cubic antiperovskite Ca$_3$GeO was studied in r²SCAN+rVV10, where its density ρ equals 3.37 g/cm^3, its energy relative to competing phases equals -25 meV per atom and its E$_{coh}$ equals 4.49 eV/atom. sternbergite (AgFe2S3) [Cmce] was studied in r2SCAN, where its density ρ equals 4.24 g/cm^3, its energy relative to competing phases equals 6 meV per atom and its E$_{coh}$ equals 4.01 eV/atom. As measured, it has a density of 4.303 g/cm³ (sternbergite, 298 K, X-ray cell volume). Co$_3$Mn$_{10}$N$_{13}$ [R3m, No. 160] was studied in r2SCAN, where its density ρ equals 6.25 g/cm^3, its energy relative to competing phases equals 44 meV per atom, its E$_{coh}$ equals 4.59 eV/atom and its Fermi-level density of states equals 0.37 per eV per atom. Hf3TaC2N2 [R-3m] was studied in r2SCAN, where its density ρ equals 13.64 g/cm^3, its E$_{coh}$ equals 7.91 eV/atom and its Fermi-level density of states equals 0.26 per eV per atom. Within r2SCAN, gallium antimonate (GaSbO$_4$) [Cmmm, No. 65] is found to have a density ρ of 6.56 g/cm^3 and an E$_{coh}$ of 4.59 eV/atom. In the lab, GaSbO4 (tetragonal, P42/mnm) shows a density of 6.57 g/cm³ (powder, from lattice parameters, X-ray density). BeAl$_4$Te$_7$ [C2, No. 5] was studied in r2SCAN, where its density ρ equals 4.56 g/cm^3, its energy relative to competing phases equals 8 meV per atom and its E$_{coh}$ equals 3.38 eV/atom. SrZn$_2$Sb$_2$ [I4/mmm, No. 139] was studied in r²SCAN+rVV10, where its density ρ equals 5.93 g/cm^3, its energy relative to competing phases equals 79 meV per atom and its E$_{coh}$ equals 2.69 eV/atom. TaReTe [F$\bar{4}$3m, No. 216] was studied in r2SCAN, where its density ρ equals 13.58 g/cm^3, its energy relative to competing phases equals 516 meV per atom, its E$_{coh}$ equals 5.82 eV/atom and its Fermi-level density of states equals 0.06 per eV per atom. Li3Nd2Te12Se2 [P-4m2] was studied in vdW-DF3-opt2, where its density ρ equals 6.05 g/cm^3 and its Fermi-level density of states equals 0.318 per eV per atom. Within r²SCAN+rVV10, schiavinatoite (NbBO$_4$) is found to have a density ρ of 5.25 g/cm^3, an energy relative to competing phases of -68 meV per atom and an E$_{coh}$ of 6.90 eV/atom. Experiment gives NbBO4 (I41/amd) a density of 5.27 g/cm³ (zircon type, X-ray density). Within r2SCAN, Mn$_4$Fe$_3$Co$_8$Al [Pm$\bar{3}$m, No. 221] is found to have a density ρ of 8.02 g/cm^3, an energy relative to competing phases of 25 meV per atom, an E$_{coh}$ of 4.50 eV/atom and a Fermi-level density of states of 0.49 per eV per atom. ZrNb$_3$Zn [P4mm, No. 99] was studied in r2SCAN, where its density ρ equals 7.94 g/cm^3, its energy relative to competing phases equals 33 meV per atom, its E$_{coh}$ equals 5.39 eV/atom and its Fermi-level density of states equals 0.98 per eV per atom. Within r2SCAN, LiMg2AlS4 [I-42m] is found to have a density ρ of 2.05 g/cm^3, an energy relative to competing phases of 18 meV per atom and an E$_{coh}$ of 4.11 eV/atom. Within r2SCAN, Zn$_2$Al$_2$SnAs$_4$Se [I$\bar{4}$m2, No. 119] is found to have a density ρ of 4.73 g/cm^3, an energy relative to competing phases of 72 meV per atom and an E$_{coh}$ of 3.19 eV/atom. ordered Sn$_{0.5}$Ge$_{0.5}$Se$_{0.25}$S$_{0.75}$ [Pm, No. 6] was studied in rev-vdW-DF2, where its density ρ equals 4.94 g/cm^3 and its energy relative to competing phases equals 14 meV per atom. Within r²SCAN+U, Tl2VO3 [P21/m] is found to have a density ρ of 7.21 g/cm^3 and an energy relative to competing phases of 46 meV per atom. Within r2SCAN, Mg3Ti5N8 [R-3m] is found to have a density ρ of 4.58 g/cm^3, an energy relative to competing phases of -5 meV per atom, an E$_{coh}$ of 5.85 eV/atom and a Fermi-level density of states of 0.19 per eV per atom. AgAl$_3$As$_2$Se$_2$ [P$\bar{4}$m2, No. 115] was studied in r2SCAN, where its density ρ equals 4.34 g/cm^3, its energy relative to competing phases equals 19 meV per atom and its E$_{coh}$ equals 3.72 eV/atom. Bi$_7$Mo$_7$O$_{30}$ [R3, No. 146] was studied in r²SCAN+U, where its density ρ equals 7.28 g/cm^3 and its energy relative to competing phases equals 56 meV per atom. HfGaSb [Fdd2, No. 43] was studied in r²SCAN+rVV10, where its density ρ equals 10.34 g/cm^3, its energy relative to competing phases equals 86 meV per atom, its E$_{coh}$ equals 4.63 eV/atom and its Fermi-level density of states equals 0.30 per eV per atom. Within r²SCAN+rVV10, InSnSe$_3$ [R$\bar{3}$, No. 148] is found to have a density ρ of 5.75 g/cm^3, an energy relative to competing phases of 70 meV per atom and an E$_{coh}$ of 3.34 eV/atom. Within r²SCAN+U, CuRuO$_2$ [P2$_1$/m, No. 11] is found to have a density ρ of 7.18 g/cm^3. Within r2SCAN, YbMg$_2$Nb$_6$O$_{11}$ [P$\bar{3}$m1, No. 164] is found to have a density ρ of 6.46 g/cm^3, an energy relative to competing phases of 33 meV per atom, an E$_{coh}$ of 6.46 eV/atom and a Fermi-level density of states of 0.11 per eV per atom. SmPd5Au4 [P4/m] was studied in r2SCAN, where its density ρ equals 14.28 g/cm^3, its energy relative to competing phases equals 9 meV per atom and its Fermi-level density of states equals 0.26 per eV per atom.